{"formula": "AlGaPSb", "sg": "Pmm2, #25", "case": "neutral Sb antisite on the Ga site (SbGa), supercell size: 32 atoms", "xc": "HSE06@PBE", "theoretical width of the largest electronic gap close to E_F [eV]": 0.480, "theoretical energy gap between occupied and unoccupied states [eV]": 0.480}
{"formula": "AlInO₃", "sg": "P6₃/mmc, #194", "case": "Al-site Mg (MgAl), on 1 of 6 sublattice sites", "xc": "HSE06+D3(BJ)", "theoretical width of the largest electronic gap close to E_F [eV]": 3.352, "theoretical energy gap between occupied and unoccupied states [eV]": 0.000, "total magnetization of the cell [μB]": 1, "largest single-site spin moment (m_max) [μB]": 0.172}
{"formula": "Ge₂Se₃Sn₄Te₃", "sg": "Pm, #6", "case": "Ge-site Au (AuGe) (next to 1 Se and 5 Te), on 1 of 4 sublattice sites", "xc": "r2SCAN+rVV10", "theoretical width of the largest electronic gap close to E_F [eV]": 0.266, "theoretical energy gap between occupied and unoccupied states [eV]": 0.000}
{"formula": "HfSiC2", "sg": "R3m", "case": "neutral Si-on-Hf antisite, 28-atom cell", "xc": "TASK", "theoretical width of the largest electronic gap close to E_F [eV]": 1.988, "theoretical energy gap between occupied and unoccupied states [eV]": 1.988}
{"formula": "CsO3Cl", "sg": "P21/m", "xc": "AM05", "theoretical width of the largest electronic gap close to E_F [eV]": 5.594, "theoretical energy gap between occupied and unoccupied states [eV]": 5.594}
{"formula": "cuprite Cu₂O", "xc": "PBE+D3(BJ)", "theoretical width of the largest electronic gap close to E_F [eV]": 0.535, "theoretical energy gap between occupied and unoccupied states [eV]": 0.535, "experiment": "band gap = 2.17 eV (300 K, direct)"}
{"formula": "Mg4SnSiO8", "sg": "F-43m", "case": "Cd substituting for Mg, 1 in 8", "xc": "PBE0@PBE", "theoretical width of the largest electronic gap close to E_F [eV]": 4.627, "theoretical energy gap between occupied and unoccupied states [eV]": 4.627}
{"formula": "massicot (OPb)", "xc": "HSE06@PBE", "theoretical width of the largest electronic gap close to E_F [eV]": 2.971, "theoretical energy gap between occupied and unoccupied states [eV]": 2.971, "experiment": "band gap = 2.7 eV (orthorhombic, indirect)"}
{"formula": "LaNbO₈Si₂", "sg": "I-4m2, #119", "case": "neutral Si vacancy defect (VSi) (site 1 of 2), supercell size: 36 atoms", "xc": "PBE", "theoretical width of the largest electronic gap close to E_F [eV]": 1.859, "theoretical energy gap between occupied and unoccupied states [eV]": 0.413}
{"formula": "Hf2ZrTiO8", "sg": "P-42m", "xc": "PBE", "theoretical width of the largest electronic gap close to E_F [eV]": 3.412, "theoretical energy gap between occupied and unoccupied states [eV]": 3.412}
{"formula": "BeCdP₄Sn₂", "sg": "I-4, #82", "case": "Sn-site Ga (GaSn) (site 1 of 2), on 1 of 8 sublattice sites", "xc": "r2SCAN", "theoretical width of the largest electronic gap close to E_F [eV]": 1.195, "theoretical energy gap between occupied and unoccupied states [eV]": 0.000}
{"formula": "MgO₆Sn₂Zn", "sg": "R3, #146", "case": "Zn-site Cu (CuZn), on 1 of 4 sublattice sites", "xc": "PBEsol", "theoretical width of the largest electronic gap close to E_F [eV]": 0.686, "theoretical energy gap between occupied and unoccupied states [eV]": 0.000}
{"formula": "Al₂AsP", "sg": "R3m, #160", "case": "+4.5% in-plane biaxial strain, (0001)-oriented (pseudocubic {111})", "xc": "PBEsol", "theoretical width of the largest electronic gap close to E_F [eV]": 1.111, "theoretical energy gap between occupied and unoccupied states [eV]": 1.111}
{"formula": "Mg₂O₅Zn₃", "sg": "Imm2, #44", "xc": "PBE", "theoretical width of the largest electronic gap close to E_F [eV]": 1.564, "theoretical energy gap between occupied and unoccupied states [eV]": 1.564, "experiment": "Zn0.6Mg0.4O (alloy, wurtzite, P63mc): optical gap = 4.35 eV (film, 298 K, approximate, excitonic absorption edge, barrier layers, optical transmittance)"}
{"formula": "α-Li₂O", "xc": "HSE06@PBE", "theoretical width of the largest electronic gap close to E_F [eV]": 6.667, "theoretical energy gap between occupied and unoccupied states [eV]": 6.667, "experiment": "band gap = 8.0 eV (single crystal)"}
{"formula": "GeSi", "sg": "Cm, #8", "xc": "PBEsol", "theoretical width of the largest electronic gap close to E_F [eV]": 0.413, "theoretical energy gap between occupied and unoccupied states [eV]": 0.413, "experiment": "Si0.5Ge0.5 (alloy, amorphous): optical gap = 1.45 eV (film, hydrogenated a-Si,Ge:H, about 50 at.% Ge, glow discharge, Tauc plot)"}
{"formula": "MgO₂Zn", "sg": "P3m1, #156", "xc": "HSE06@PBE", "theoretical width of the largest electronic gap close to E_F [eV]": 3.468, "theoretical energy gap between occupied and unoccupied states [eV]": 3.468, "experiment": "Mg0.5Zn0.5O (alloy): band gap = 4.5 eV (film, metastable solid solution)"}
{"formula": "HfSSe", "sg": "P3m1, #156", "case": "neutral interstitial S (Sᵢ), supercell size: 27 atoms", "xc": "PBE0@PBE", "theoretical width of the largest electronic gap close to E_F [eV]": 1.995, "theoretical energy gap between occupied and unoccupied states [eV]": 1.995}
{"formula": "smithsonite (CO₃Zn)", "xc": "PBE", "theoretical width of the largest electronic gap close to E_F [eV]": 3.728, "theoretical energy gap between occupied and unoccupied states [eV]": 3.728}
{"formula": "calcite-type InBO3", "sg": "R-3c", "case": "neutral O vacancy, 40-atom cell", "xc": "PBE0", "theoretical width of the largest electronic gap close to E_F [eV]": 4.152, "theoretical energy gap between occupied and unoccupied states [eV]": 4.152, "experiment": "undoped InBO3 (calcite type, R-3c): band gap = 5.3 eV (powder)"}
{"formula": "Bi₃S₃SbTe₃", "case": "neutral S vacancy defect (VS) (next to 4 Bi and 2 Sb) in a sheet, supercell size: 20 atoms", "xc": "HSE06@PBE", "theoretical width of the largest electronic gap close to E_F [eV]": 0.882, "theoretical energy gap between occupied and unoccupied states [eV]": 0.882}
{"formula": "wurtzite GaN", "sg": "P63mc", "case": "neutral N vacancy, 36-atom cell", "xc": "PBE+D3(BJ)", "theoretical width of the largest electronic gap close to E_F [eV]": 2.076, "theoretical energy gap between occupied and unoccupied states [eV]": 0.000, "experiment": "undoped GaN (P63mc): band gap = 3.39 eV (bulk)"}
{"formula": "Mg5ZnSe6", "sg": "Cmmm", "case": "Br substituting for Se (site 4 of 4), 16.7% Br", "xc": "LDA", "theoretical width of the largest electronic gap close to E_F [eV]": 0.546, "theoretical energy gap between occupied and unoccupied states [eV]": 0.000}
{"formula": "CuGa₂LiS₄", "sg": "I-42m, #121", "case": "neutral Cu antisite on the Li site (CuLi), supercell size: 32 atoms", "xc": "optB86b-vdW", "theoretical width of the largest electronic gap close to E_F [eV]": 0.821, "theoretical energy gap between occupied and unoccupied states [eV]": 0.821}